Computed values

r²SCAN run on ordered Cs0.75Rb0.25Pb [Cc] finished: magnetic moment = 0.0 μB/atom
HSE run on Rb3YF6 [I4/m] finished: theoretical least direct gap = 8.26 eV
r2SCAN+D4 run on SbNS2F6 [C2/m] finished: magnetic moment = 0.0 μB/atom
r2SCAN+rVV10 run on NaAlTe2 [I4/mcm] finished: density = 4.42 g/cm³, cohesive energy = 3.28 eV/atom
HSE run on Ra2MgUO6 [Fm-3m] finished: theoretical band gap = 3.8 eV
r2SCAN+U run on BaV4O9 [P2/c] finished: density = 4.78 g/cm³, energy above competing phases = 4 meV/atom
r2SCAN+rVV10 run on Cs2TlTaSe4 [I-42m] finished: shear modulus = 5 GPa, Young's modulus = 13 GPa
r2SCAN+rVV10 run on Nd3(OH)9·4H2O [Pm] finished: volume = 9 Å³/atom
r²SCAN run on TiMnAu [P4/nmm] finished: formation energy = -0.3 eV/atom
r²SCAN run on 2H delafossite AgAlO2 finished: formation energy = -2.2 eV/atom
r2SCAN+rVV10 run on Li2GeC3I4 [P-3m1] finished: density = 4.12 g/cm³, cohesive energy = 4.23 eV/atom, states at Fermi level = 0.003 per eV per atom
r²SCAN run on CsFe2As2 [I4/mmm] finished: density = 5.38 g/cm³, cohesive energy = 3.53 eV/atom, states at Fermi level = 0.38 per eV per atom
GGA-PBE run on KCrO2 [R-3m] finished: formation energy = -1.8 eV/atom
r2SCAN+rVV10 run on As2OS2 [Cm] finished: density = 3.05 g/cm³, energy above competing phases = 128 meV/atom, cohesive energy = 3.44 eV/atom
HSE run on Ta2CN2 [P-3m1] finished: theoretical band gap = 1.2 eV
r2SCAN+U run on CaScMoO4 [Imma] finished: volume = 13 Å³/atom